Within HSE06, rhombohedral AuSn2Sb (R-3m) (+2% isotropic strain within the (0001) plane) is found to have a density of states within about 0.2 eV of the Fermi energy of 0.391 states/eV per atom, a mean Fermi velocity ⟨vF⟩ of 10.70 10⁵ m/s, an elastic strain energy of 3.707 meV per atom and a mean in-plane normal stress in the tension-positive convention of 0.768 GPa.
Within r2SCAN, gupeiite (triiron silicide) (under uniaxial strain of -1.6% in the [001] direction) is found to have a lowest ω_opt(Γ) (< 0 if imaginary) of 237.0 1/cm.
Within RS-DDH, tetragonal aluminium monoxycarbide (Al2CO) (P-4m2) (-2% isotropic strain within the (001) plane) is found to have a calculated band gap of 1.91 eV.
Ga3PSb2 (P3m1) (+1.5% shear strain between [0001] and [11-20]) was studied in r2SCAN, where its average nearest-neighbor distance equals 2.501 Å, its distance from phosphorus to the closest atom in its first coordination shell equals 2.361 Å and its maximum first-shell bond length around phosphorus equals 2.517 Å.